First-principles data

We ran LAK ΔSCF on r²SCAN geometries on an In atom (with a share of the trapped electrons; neighbours O at 2.12, 2.14, 2.16 and 2.33 Å; nearest metal In at 2.90 Å; 3.68 Å from the defect) at an O vacancy holding one H (charge -1; as H on metal; the missing O was bonded to 3 In; nearest metals In at 2.0 Å, In at 2.2 Å, In at 2.3 Å, Ga at 3.2 Å and Zn at 3.6 Å) in a-InGaZnO4 (low density, 4.75 g/cc) (remark: not checked against measurements; a learned potential made the glass; it may ionize in a larger cell; metals trap two of the electrons, and in HSE06 such forms are almost never as stable as charge +1; without the cell's charged background, about 0.2 eV higher per unit of positive charge) and found that its In 3d chemical shift in binding energy, referenced to the average of all In sites in the defect-free film is -0.76 eV.